DFT results

With DFT (r2SCAN), we obtain for an O atom (bonded to 2 In, 1 Ga and 1 Zn; 3.28 Å from the defect) at an O vacancy (charge +2; the missing O was bonded to 2 In, 1 Ga and 1 Zn; nearest metals In at 2.4 Å, In at 2.5 Å, Zn at 2.5 Å, Ga at 2.9 Å and Ga at 3.4 Å) in a-InGaZnO4 (cooling rate 3 K/ps) (remark: not checked against measurements; a learned potential made the glass; without the cell's charged background, about 0.2 eV higher per unit of positive charge; with the core hole its sign may differ) an initial-state O 1s core-level binding energy shift relative to the O average in the defect-free film of 0.17 eV and a ΔEB(O 1s, initial state) with respect to the same site in the defect-free cell of 0.25 eV.